DFT results

According to r2SCAN+rVV10, neptunium antimonide (NpSb) (P4/mmm, #123) has an interband contribution to ε_2 at 0.5 eV of 49, an interband contribution to ε_2 at 0.75 eV of 31, an interband contribution to ε_2 at 1 eV of 24, an interband contribution to ε_2 at 1.25 eV of 19, an interband contribution to ε_2 at 1.5 eV of 14 and an interband contribution to ε_2 at 2 eV of 14.
According to r²SCAN, the V-W-Mo compound VW3Mo4 (Pmmm, #47) has an interband contribution to ε_2 at 0.5 eV of 23, an interband contribution to ε_2 at 0.75 eV of 22, an interband contribution to ε_2 at 1 eV of 31, an interband contribution to ε_2 at 1.25 eV of 33, an interband contribution to ε_2 at 1.5 eV of 31 and an interband contribution to ε_2 at 2 eV of 25.